First-principles data

When the (100) Ca2Cu2Ga surface (space group Immm) (4.2-Å-thick slab) is calculated with HSE06 (remark: doubtful: it includes the strain energy of another functional's geometry), the surface energy σ is 0.84 J/m².
We ran EAM (force field) on the (010) surface of Pd4Au3 (space group Immm) (5.9 Å film) and found that its surface energy σ is 1.36 J/m².
When the (11-20) CaLaPTe surface (space group R3m) (15.1-Å-thick slab) is calculated with HSE12 (remark: doubtful: it includes the strain energy of another functional's geometry), the surface energy σ is 0.93 J/m².
We ran r2SCAN on the (010) PtCu2Al surface (space group C2/m) (4.2-Å-thick slab) and found that its surface energy σ is 2.02 J/m².
When the (100) surface of ZrCo2P2 (space group I4/mmm) (7.3 Å film) is calculated with LDA (remark: doubtful: it includes the strain energy of another functional's geometry), the surface energy σ is 2.45 J/m².
When the (101) rubidium calcium trichloride surface (space group P4/mbm) (8.7-Å-thick slab) is calculated with PET-OMat-S (machine-learned potential), the surface energy σ is 0.26 J/m².
When the (110) ZrAg2In surface (space group P4mm) (6.8-Å-thick slab) is calculated with r2SCAN+D3(BJ)-ATM, the surface energy σ is 1.32 J/m².
We ran r2SCAN on the (100) surface of WMoCr (space group P4/nmm) (4.6 Å film) and found that its surface energy σ is 3.77 J/m².
We ran HISS on the (11-20) Sc4Pt2AgZn surface (space group R-3m) (9.3-Å-thick slab) (remark: doubtful: it includes the strain energy of another functional's geometry) and found that its surface energy σ is 1.32 J/m².
When the (10-10) Ti3Rh4Au surface (space group R-3m) (5.0-Å-thick slab) is calculated with HISS (remark: doubtful: it includes the strain energy of another functional's geometry), the surface energy σ is 2.13 J/m².
We ran PBEsol on the (001) surface of TiRh2 (space group Pnma) (15.6 Å film) and found that its surface energy σ is 2.44 J/m².
When the (110) surface of half-Heusler MgPdSb (space group F-43m) (6.6 Å film) is calculated with HSE06 (remark: doubtful: it includes the strain energy of another functional's geometry), the surface energy σ is 0.98 J/m².
When the (100) surface of Ti2Nb3Ru5 (space group C2/m) (6.5 Å film) is calculated with HSEsol (remark: doubtful: it includes the strain energy of another functional's geometry), the surface energy σ is 2.79 J/m².
We ran PET-OMat-S (machine-learned potential) on the (110) ordered Hf0.5Ti0.5Ge2 surface (space group C2/m) (5.9-Å-thick slab) and found that its surface energy σ is 0.99 J/m².
When the (10-10) ScHf2N3 surface (space group P-3m1) (8.2-Å-thick slab) is calculated with PBEsol, the surface energy σ is 3.33 J/m².
When the (100) surface of beta-MoB (space group Cmcm) (9.4 Å film) is calculated with r2SCAN, the surface energy σ is 3.87 J/m².
We ran SOGGA on the (010) Hf2ZrIn3 surface (space group Cmmm) (6.6-Å-thick slab) (remark: doubtful: it includes the strain energy of another functional's geometry) and found that its surface energy σ is 1.66 J/m².
We ran PBEsol on the (100) surface of HgZn4Te5 (space group Imm2) (4.3 Å film) and found that its surface energy σ is 0.25 J/m².
When the (001) CsAuSe2S surface (space group C2/c) (3.5-Å-thick slab) is calculated with r2SCAN, the surface energy σ is 0.12 J/m².
When the (100) Ag8Sb surface (space group I4/mmm) (13.0-Å-thick slab) is calculated with HSE06 (remark: doubtful: it includes the strain energy of another functional's geometry), the surface energy σ is 0.85 J/m².
We ran TM on the (010) TlCNS surface (space group Pbcm) (6.7-Å-thick slab) (remark: doubtful: it includes the strain energy of another functional's geometry) and found that its surface energy σ is 0.21 J/m².
We ran PBEsol on the (110) Ca2YZn3 surface (space group P4/mmm) (5.0-Å-thick slab) and found that its surface energy σ is 0.86 J/m².
We ran optPBE-vdW on the (100) surface of SrPdNiAl5 (space group Imm2) (10.1 Å film) (remark: doubtful: it includes the strain energy of another functional's geometry) and found that its surface energy σ is 1.29 J/m².
When the (010) YRuSi surface (space group Pnma) (4.3-Å-thick slab) is calculated with PBEsol, the surface energy σ is 1.74 J/m².